crystal, case, method, remark, distance between Bi and the closest atom [Å]
added Bi atom in a-Si3N4, "charge state +3, ground-state site in each structural model, averaged over models", r²SCAN, this method missed its lab check; a learned potential made the glass; the guest binds to a flaw of the glass in some cells, 2.20